Calculated properties

Crystal	Space group	Case	Method	Remark	Result	measured
In2AsN	P4/mmm	at 6 GPa	r2SCAN	-	unit cell dimension a 3.657 Å; cell parameter along the c axis 5.139 Å; calculated density 7.698 g/cm3; mean nearest-neighbour distance 2.569 Å; min. In–1NN distance 2.569 Å; maximum first-shell bond length around indium 2.586 Å	-
titanium orthosilicate (TiSiO₄)	Cmmm	-	LDA	-	effective mass of electrons 0.83 m_e	-
Sn₄Si₃C	P3m1	-	PET-OMAD-S (machine-learned potential)	-	incompressibility 67 GPa	-
PtPbSeTe	Pmn2₁	-	rSCAN	-	near-Fermi-level density of states (DOS, window half-width ≈ 0.2 eV) 0.378 states/eV per atom	-
2H-WS2	P63/mmc	+3% uniaxial strain along [11-20], other dimensions held	LC-ωPBE	-	calculated band gap 4.99 eV	WS2 (P63/mmc): band gap = 1.3 eV (single crystal, p-type)
scheelite-type strontium molybdate(VI)	-	+1.5% biaxial strain in the (100) plane	r2SCAN	-	ε_s 9.4	unstrained SrMoO4 (I41/a): static permittivity = 9.49 (ceramic, microwave frequency)
BaAg₂Si₂	I4/mmm	-	HSE12s+SOC	-	softest optical mode frequency at q = 0 (negative if unstable) 71.60 cm^-1	-
Mg6RhAg	I4/mmm	-	PET-OMat-S (machine-learned potential)	-	volume 19.5 A^3/atom	-
Ga3AlN3P	P3m1	-	r²SCAN+SOC	-	near-Fermi-level density of states (DOS, window half-width ≈ 0.2 eV) 0.043 states/eV per atom	-
YMn2Sn2	Fmmm	-	PBEsol	-	volume 19.8 A^3/atom	-
CsGaSbH	P3m1	-	PET-OMat-S (machine-learned potential)	-	Hill-averaged shear modulus G_H 12.16 GPa; Young's modulus (Voigt–Reuss–Hill average) 31.06 GPa; elastic constant C11 51.12 GPa; elastic constant C12 13.72 GPa; elastic constant C13 14.77 GPa; elastic constant C33 28.09 GPa	-
Ti₃Ta₂NbFe₃Ru₃	Cmm2	-	r2SCAN	without LO-TO splitting	highest phonon wavenumber at q = 0 (without LO–TO splitting) 317 cm^-1	-